Calculated properties

the gas-phase reaction GeCl3(StBu) → GeCl3 + StBu was studied in PBE0-D3(BJ) (remark: not checked against measurements), where its ΔH_diss(298 K) of the bond equals 292.7 kJ/mol and its molar reaction entropy Δ_rS_m at 298 K and 1 bar equals 184 J/(mol K).